CuAu-ordered GaP0.5As0.5 ((100) biaxial strain, ε = -1%) was studied in PET-OMAD-S (machine-learned potential), where its energy relative to the unstrained structure equals 2.022 meV atom⁻¹ and its ⟨σ_∥⟩ (tension positive) equals -1.517 GPa.
Within SevenNet-l3i5 (machine-learned potential), YSc2N3 (yttrium scandium nitride) (P-3m1) ((0001) biaxial strain, ε = +0.5%) is found to have a volume per atom of 12.7 Å3/atom.
NiAuSn8 (C222) (+3% uniaxial strain along [001]) was studied in vdW-DF2, where its electronic DOS in a window of about ±0.2 eV centered on the Fermi energy equals 0.430 states/eV per atom.
CsInBrF2 (Imm2) was studied in GGA-PBE, where its volume per atom equals 28.3 Å3/atom.